Computed values

Within r²SCAN+rVV10//rev-vdW-DF2, c-CCHCHCHCH/Ir(111) (remark: the same calculation in rev-vdW-DF2 missed its lab check) is found to have a formation energy (against CH4(g) and H2(g)) of 5.23 eV.
Within rev-vdW-DF2, the Ta(CH₃)₃(NH₃)Cl₂ adsorbate on an ε-TaN(101̄1) slab with N termination (remark: this method missed its lab check; some starts fell apart, so it may be short-lived) is found to have a formation energy (against Ta(s), CH4(g), HCl(g), NH3(g) and H2(g)) of -3.25 eV.
Within RPBE//rev-vdW-DF2, cyclo[CH₂CH₂CH₂CHCH₂CH₂CHCH] adsorbed on the Al-terminated (001) surface of θ-CuAl₂ (remark: the same calculation in rev-vdW-DF2 missed its lab check) is found to have a formation energy (against CH4(g) and H2(g)) of 8.75 eV.
Within hybrid DFT (HSE06), one added water molecule (whole or as two hydroxyls) in amorphous Ga-Zn oxide (Ga:Zn = 2:1) (at a site beside a void where it rests at charge 0 as two hydroxyls, with O bonded to Ga at 1.87 Å, Zn at 2.06 Å, and O bonded to Ga at 1.88 Å, Zn at 2.05 Å, Fermi level at the conduction band minimum, against water vapour) (remark: a learned potential made the glass; not checked against measurements, and a related check on crystals missed; without dispersion; one site in one model) is found to have a formation energy (charge 0) of -0.75 eV.
CHCHCHCHC adsorbed on Al-terminated γ-TiAl(110) was studied in optB88-vdW//rev-vdW-DF2 (remark: the same calculation in rev-vdW-DF2 missed its lab check), where its formation energy (against CH4(g) and H2(g)) equals 4.73 eV.
Within rev-vdW-DF2, Ni(CH₃CH(CH₃)NCHCNCH(CH₃)CH₃)/NiSi₂(111) (Si-terminated) (remark: this method missed its lab check) is found to have a formation energy (against Ni(s), CH4(g), NH3(g) and H2(g)) of 6.36 eV.
SiN(C(CH₃)(NCH₃))(CH₃)(ad) on the cobalt (0001) crystal face was studied in optB88-vdW//rev-vdW-DF2 (remark: the same calculation in rev-vdW-DF2 missed its lab check), where its formation energy (against CH4(g), NH3(g), SiH4(g) and H2(g)) equals 2.53 eV.
Ti(cyclo[CCHCHCHCH]) adsorbed on Si/Ti-terminated C54-TiSi2(131) (axes a < b < c) was studied in r²SCAN+rVV10//rev-vdW-DF2 (remark: the same calculation in rev-vdW-DF2 missed its lab check), where its formation energy (against Ti(s), CH4(g) and H2(g)) equals 4.64 eV.
the Ni(111) surface with adsorbed Ni(cyclo[CCHCHCHCH])(NO) was studied in optB88-vdW//rev-vdW-DF2 (remark: the same calculation in rev-vdW-DF2 missed its lab check; a ligand is bound by another atom than usual), where its formation energy (against Ni(s), CH4(g), NH3(g), H2O(g) and H2(g)) equals 6.98 eV.
N/Ti-terminated TiN(100) with adsorbed CH₃CH was studied in rev-vdW-DF2 (remark: this method missed its lab check), where its formation energy (against CH4(g) and H2(g)) equals 2.39 eV.
Within DD-PBE0, interstitial fluorine in amorphous indium zinc oxide (In:Zn = 1:1) (fluoride site at q = -1, bond lengths F–In 2.15 Å and F–Zn 2.22 Å, EF at the CBM, referenced to ½F₂) (remark: a learned potential made the glass; not checked against measurements; one site in one model) is found to have a formation energy (charge -1) of -3.13 eV.
Within HISS, self-trapped holes (a peroxide at charge +2) in amorphous In-Ga oxide (In:Ga = 1:1) (mean over sites at the top of the valence band, Fermi level at the conduction band minimum, against the perfect film) (remark: a learned potential made the glass; not checked against measurements, and a related check on crystals missed) is found to have a formation energy (charge +2) of 4.17 eV.
Within RPBE//rev-vdW-DF2, CH₃C(CH₃)NC(CH₃)(O)O adsorbed on the Cu(111) surface (remark: the same calculation in rev-vdW-DF2 missed its lab check) is found to have a formation energy (against CH4(g), NH3(g), H2O(g) and H2(g)) of 8.13 eV.
interstitial fluorine in amorphous indium zinc oxide (In:Zn = 1:3) (fluoride site at q = -1, bond lengths F–In 2.15 Å, F–Zn 2.16 and 2.24 Å, Fermi level at the CBM, relative to ½F₂) was studied in DFT (r2SCAN) (remark: a learned potential made the glass; not checked against measurements; one site in one model), where its formation energy (charge -1) equals -2.89 eV.
Within optB88-vdW//rev-vdW-DF2, CH₃C(C)CCH₃/RuSi(110) (CsCl-type, Ru/Si-terminated) (remark: the same calculation in rev-vdW-DF2 missed its lab check) is found to have a formation energy (against CH4(g) and H2(g)) of 4.66 eV.
Within optB88-vdW//rev-vdW-DF2, Al(CH₃)F adsorbed on the Rh(211) surface (remark: the same calculation in rev-vdW-DF2 missed its lab check; some starts fell apart, so it may be short-lived) is found to have a formation energy (against Al(s), CH4(g), HF(g) and H2(g)) of -2.95 eV.
CHCHCC adsorbed on Al-terminated Al3Ti(110) was studied in r²SCAN+rVV10//rev-vdW-DF2 (remark: the same calculation in rev-vdW-DF2 missed its lab check), where its formation energy (against CH4(g) and H2(g)) equals 5.99 eV.
Within RPBE//rev-vdW-DF2, the SiH₂I–NiSi(010) adsorption system (nickel/silicon surface termination, Miller indices in the b < a < c setting) (remark: the same calculation in rev-vdW-DF2 missed its lab check) is found to have a formation energy (against SiH4(g), HI(g) and H2(g)) of -1.04 eV.
interstitial O in amorphous In-Ga-Zn-O with an In:Ga:Zn atomic ratio of 1:4:1 (at a site where it rests at charge 0 as a peroxide ion, with O bonded to Ga at 2.03 Å, Ga at 2.10 Å, and O bonded to Zn at 2.03 Å, In at 2.17 Å, In at 2.25 Å, Fermi level at the conduction band minimum, against ½O2) was studied in HISS (remark: a learned potential made the glass; not checked against measurements, and a related check on crystals missed; one site in one model), where its formation energy (charge 0) equals 0.80 eV and its formation energy (charge -2) equals -3.07 eV.
Hf/N-terminated HfN(100) with adsorbed CH₂CH was studied in r²SCAN+rVV10//rev-vdW-DF2 (remark: the same calculation in rev-vdW-DF2 missed its lab check; the program warned about an electronic state), where its formation energy (against CH4(g) and H2(g)) equals 2.01 eV.
Within HISS, a peroxide defect (q = +2) formed by hole self-trapping in amorphous In-Ga oxide with In:Ga = 2:1 (at most a few Å from an O site at E_VBM, starting coordination 3 × In (r = 2.06, 2.10, 2.28 Å), μe at the CBM, vs. the perfect film) (remark: a learned potential made the glass; not checked against measurements, and a related check on crystals missed; one site in one model) is found to have a formation energy (charge +2) of 3.56 eV.
Within optB88-vdW//rev-vdW-DF2, Mo(NH)F₆ on Mo/N-terminated β-Mo₂N(001) (remark: the same calculation in rev-vdW-DF2 missed its lab check; some starts fell apart, so it may be short-lived) is found to have a formation energy (against Mo(s), HF(g), NH3(g) and H2(g)) of -5.79 eV.
Within RPBE//rev-vdW-DF2, Co/Si-terminated CoSi(100) with adsorbed SiClN(CH₃)₂ (remark: the same calculation in rev-vdW-DF2 missed its lab check) is found to have a formation energy (against CH4(g), NH3(g), SiH4(g), HCl(g) and H2(g)) of 0.91 eV.
SiH₃SiH₂SiH₂* on Si-terminated t-WSi₂(112) was studied in optB88-vdW//rev-vdW-DF2 (remark: the same calculation in rev-vdW-DF2 missed its lab check), where its formation energy (against SiH4(g) and H2(g)) equals -1.10 eV.